r2SCAN meta-GGA gives In2 O5 Si1 in P2_1/c, monoclinic a heat of formation of -2.24 eV/atom.